Formula, Functional, E − E_start [eV]
"Si: the Si(001) surface with 1 Ge, 1 P and 3 H added, structure 790b6d", r²SCAN, -0.45